We ran transition-state theory on r²SCAN+rVV10 (no better than guessing on published processes) on the initial uptake of bis(acetylacetonato)dicarbonylruthenium with no inhibitor on bare Ru(0001) versus β-Si3N4(0001) with 6.0 OH and 6.0 NH per nm² (precursor at 10 Pa) (remark: this method missed its lab check on sticking probabilities; first steps on ideal surfaces, not a film's selectivity; the slab has a lower form; this approach missed its lab check on selectivity; uptake on Ru(0001) may be too high; uptake on hydroxylated Si3N4 may be too low) and found that its log10 of the uptake rate ratio, Ru(0001) versus hydroxyl-terminated Si3N4, 150 °C is 11.5, its log10 of the uptake rate ratio, Ru(0001) versus hydroxyl-terminated Si3N4, 250 °C is 10.1 and its log10 of the uptake rate ratio, Ru(0001) versus hydroxyl-terminated Si3N4, 350 °C is 9.5.